Computed values

| compound | symmetry | case | functional | result |
|---|---|---|---|---|
| CaF2-type cobalt disilicide | - | - | GFN1-xTB (tight binding) | softest optical mode frequency at q = 0 (negative if unstable) 307.2 1/cm |
| orthorhombic TaV3O8 | Cmmm, no. 65 | -0.8% biaxial strain parallel to (100) | PBE | calculated band gap 0.00 eV |